Calculated properties

Task: estimate the DFT (r2SCAN) result for Ti4Ru3Cu (space group C2/m).
Answer: density of states within about 0.4 eV of the Fermi level 0.559 states/eV per atom and energy relative to the Pmmm order -0.610 meV/atom